Computed values

* reaction Ru(CH2CHCHCH2)(PhEt)* → Ru(cyclo[C(CHCH3)CHCHCHCHCH])(CH2CHCHCH2)* + H* on Ru(0001) precovered with 7.5 H per nm², 1.59 nm² cell, PhEt: ethylbenzene: harmonic transition-state theory on rev-vdW-DF2 (remark: this method missed its lab check on clean surfaces' barriers; a bond is so stretched that an adsorbate may be little more than its pieces; may be too fast, as any rise to the separated fragments isn't counted) decadic logarithm of the forward rate coefficient in s⁻¹ at 200 °C 8.5, decadic logarithm of the forward rate coefficient in s⁻¹ at 300 °C 9.1, decadic logarithm of the forward rate coefficient in s⁻¹ at 400 °C 9.6
* the reaction CO2* → CO* + O* on Al-terminated NiAl(100): harmonic transition-state theory on optB88-vdW//rev-vdW-DF2 (remark: the same calculation in rev-vdW-DF2 missed its lab check on barriers) decadic logarithm of the forward rate coefficient in s⁻¹ at 200 °C 7.7, decadic logarithm of the forward rate coefficient in s⁻¹ at 300 °C 8.7, decadic logarithm of the forward rate coefficient in s⁻¹ at 400 °C 9.4, 300 °C reverse rate constant per site at unit coverages, log10(k/s⁻¹) 0.7, log10 of the reactive sticking coefficient at 300 °C 0.0
* reaction Al(C2H5)* + H* → Al* + C2H6* on Al/Cu-terminated θ-CuAl2(101): harmonic transition-state theory on RPBE//rev-vdW-DF2 base-10 logarithm of the per-site forward rate constant in s⁻¹ at 200 °C and unit coverages -3.6, base-10 logarithm of the per-site forward rate constant in s⁻¹ at 300 °C and unit coverages -0.7, base-10 logarithm of the per-site forward rate constant in s⁻¹ at 400 °C and unit coverages 1.3, 300 °C reverse rate constant per site at unit coverages, log10(k/s⁻¹) -2.7
* splitting of surface-bound C$_6$H$_6$ into surface-bound cyclo[CCHCHCHCHCH] and one H adatom on the (100) face of iridium: harmonic transition-state theory on rev-vdW-DF2 (remark: this method missed its lab check on barriers) decadic logarithm of the forward rate coefficient in s⁻¹ at 200 °C -0.1, decadic logarithm of the forward rate coefficient in s⁻¹ at 300 °C 2.1, decadic logarithm of the forward rate coefficient in s⁻¹ at 400 °C 3.7, 300 °C reverse rate constant per site at unit coverages, log10(k/s⁻¹) 6.8, log10 of the reactive sticking coefficient at 300 °C 0.0
* formation of 2 H* from H$_2$* on Mo(110) carrying 2.3 EtCp groups/nm², 1.75 nm² surface supercell: harmonic transition-state theory on RPBE//rev-vdW-DF2 (remark: an adsorbed state may be short-lived; it may split as it lands; the saddle has no imaginary mode on a rigid slab; the saddle is mainly another motion than the bond's breaking; the reactant is unbound in this method, so this means little) decadic logarithm of the forward rate coefficient in s⁻¹ at 200 °C 12.7, decadic logarithm of the forward rate coefficient in s⁻¹ at 300 °C 12.7, decadic logarithm of the forward rate coefficient in s⁻¹ at 400 °C 12.7
* MoO$_2$Br(ads) → MoOBr(ads) + O(ads) on Si-terminated Mo$_5$Si$_3$(110): harmonic transition-state theory on rev-vdW-DF2 (remark: this method missed its lab check on barriers; the barrier may be far too high, as the top wasn't joined to the reactant; no saddle, as the path falls straight to the products) decadic logarithm of the forward rate coefficient in s⁻¹ at 200 °C 8.7, decadic logarithm of the forward rate coefficient in s⁻¹ at 300 °C 9.5, decadic logarithm of the forward rate coefficient in s⁻¹ at 400 °C 10.1, 300 °C reverse rate constant per site at unit coverages, log10(k/s⁻¹) 6.1
* reaction Co(tmeda)* → Co(CH3N(CH2)CH2CH2N(CH3)CH3)* + H* on Al/Co-terminated CoAl(110) precovered with 5.5 AlCl per nm², 0.91 nm² cell, tmeda: tetramethylethylenediamine: harmonic transition-state theory on rev-vdW-DF2 (remark: this method missed its lab check on clean surfaces' barriers; an adsorbed state may be short-lived) decadic logarithm of the forward rate coefficient in s⁻¹ at 200 °C 3.6, decadic logarithm of the forward rate coefficient in s⁻¹ at 300 °C 5.0, decadic logarithm of the forward rate coefficient in s⁻¹ at 400 °C 6.1, 300 °C reverse rate constant per site at unit coverages, log10(k/s⁻¹) 5.3
* reaction Co(acac)3* → Co(CH3C(O)CC(CH3)O)(acac)2* + H* on Co/Si-terminated CoSi2(110), acac: acetylacetonate: harmonic transition-state theory on RPBE//rev-vdW-DF2 (remark: the reactant is unbound in this method, so this means little) decadic logarithm of the forward rate coefficient in s⁻¹ at 200 °C 4.2, decadic logarithm of the forward rate coefficient in s⁻¹ at 300 °C 5.8, decadic logarithm of the forward rate coefficient in s⁻¹ at 400 °C 6.9
* SiH$_3$Cl* → SiH$_2$Cl* + H* over Si-terminated tetragonal MoSi$_2$(112) in the presence of 4.0 N(CH$_3$)$_2$ per nm², 1.24 nm² surface supercell: harmonic transition-state theory on r2SCAN+rVV10//rev-vdW-DF2 (remark: the same calculation in rev-vdW-DF2 missed its lab check on clean surfaces' barriers) decadic logarithm of the forward rate coefficient in s⁻¹ at 200 °C 4.4, decadic logarithm of the forward rate coefficient in s⁻¹ at 300 °C 5.6, decadic logarithm of the forward rate coefficient in s⁻¹ at 400 °C 6.4, 300 °C reverse rate constant per site at unit coverages, log10(k/s⁻¹) 2.0, log10 γ (reaction probability per gas-phase collision with the surface, no blocking by the layer, 300 °C) -7.1
* reaction TiCpCl3* → TiCpCl2* + Cl* on Si-terminated C54-TiSi2(111) precovered with 5.1 I per nm², 1.36 nm² surface supercell: harmonic transition-state theory on r2SCAN+rVV10//rev-vdW-DF2 (remark: the same calculation in rev-vdW-DF2 missed its lab check on clean surfaces' barriers; may be too fast, as any rise to the separated fragments isn't counted) decadic logarithm of the forward rate coefficient in s⁻¹ at 200 °C 5.8, decadic logarithm of the forward rate coefficient in s⁻¹ at 300 °C 6.8, decadic logarithm of the forward rate coefficient in s⁻¹ at 400 °C 7.6
* RuCl2(CO)3* → RuCl(CO)3* + Cl* on the Al-terminated RuAl(100) surface with 1.9 CH3CH(CH2)CH3/nm² preadsorbed, slab area 1.07 × 10⁻¹⁴ cm² per cell: harmonic transition-state theory on optB88-vdW//rev-vdW-DF2 (remark: the same calculation in rev-vdW-DF2 missed its lab check on clean surfaces' barriers; it may split as it lands; no saddle was found on the path; may be too fast, as any rise to the separated fragments isn't counted) decadic logarithm of the forward rate coefficient in s⁻¹ at 200 °C 13.0, decadic logarithm of the forward rate coefficient in s⁻¹ at 300 °C 13.1, decadic logarithm of the forward rate coefficient in s⁻¹ at 400 °C 13.1
* reaction IrCl* → Ir* + Cl* on Al/Ir-terminated IrAl(110) precovered with 3.9 I per nm², 1.02 nm² surface supercell: harmonic transition-state theory on optB88-vdW//rev-vdW-DF2 (remark: the same calculation in rev-vdW-DF2 missed its lab check on clean surfaces' barriers) decadic logarithm of the forward rate coefficient in s⁻¹ at 200 °C 7.5, decadic logarithm of the forward rate coefficient in s⁻¹ at 300 °C 8.5, decadic logarithm of the forward rate coefficient in s⁻¹ at 400 °C 9.1, 300 °C reverse rate constant per site at unit coverages, log10(k/s⁻¹) 10.3
* AlF$_2$(ads) → AlF(ads) + F(ads) on Al-terminated Ni$_2$Al$_3$(10$\bar{1}$1): harmonic transition-state theory on optB88-vdW//rev-vdW-DF2 (remark: the same calculation in rev-vdW-DF2 missed its lab check on barriers) decadic logarithm of the forward rate coefficient in s⁻¹ at 200 °C 8.2, decadic logarithm of the forward rate coefficient in s⁻¹ at 300 °C 9.0, decadic logarithm of the forward rate coefficient in s⁻¹ at 400 °C 9.5, 300 °C reverse rate constant per site at unit coverages, log10(k/s⁻¹) 6.8
* reaction Rh(EtCp)(chd)* → Rh(EtCp)* + chd* on Rh(211), chd: 1,3-cyclohexadiene: harmonic transition-state theory on rev-vdW-DF2 (remark: this method missed its lab check on barriers; an adsorbate's ring lies on the surface, and has nearly left its metal; DFT didn't follow the whole path) decadic logarithm of the forward rate coefficient in s⁻¹ at 200 °C 12.4, decadic logarithm of the forward rate coefficient in s⁻¹ at 300 °C 12.6, decadic logarithm of the forward rate coefficient in s⁻¹ at 400 °C 12.8, 300 °C reverse rate constant per site at unit coverages, log10(k/s⁻¹) -2.5
* the reaction Sc(Me-amd)Cp2* → Sc(CH3NC(CH3)NCH2)Cp2* + H* on Sc/Si-terminated ScSi(010) (axes c < a < b), Me-amd: N,N'-dimethylacetamidinate: harmonic transition-state theory on RPBE//rev-vdW-DF2 (remark: an adsorbate's ring lies on the surface, and has nearly left its metal; further bonds break past the saddle) decadic logarithm of the forward rate coefficient in s⁻¹ at 200 °C 3.1, decadic logarithm of the forward rate coefficient in s⁻¹ at 300 °C 4.9, decadic logarithm of the forward rate coefficient in s⁻¹ at 400 °C 6.2, 300 °C reverse rate constant per site at unit coverages, log10(k/s⁻¹) 0.7
* the reaction SiH2Cl2* → SiHCl2* + H* on Ni-terminated δ-Ni2Si(100) (axes b < a < c) precovered with 2.9 PF3 per nm², 1.05 nm² cell: harmonic transition-state theory on RPBE//rev-vdW-DF2 (remark: the layer rearranges into a higher form than its reference, and a lower one may exist; it may split as it lands) decadic logarithm of the forward rate coefficient in s⁻¹ at 200 °C 12.9, decadic logarithm of the forward rate coefficient in s⁻¹ at 300 °C 12.9, decadic logarithm of the forward rate coefficient in s⁻¹ at 400 °C 13.0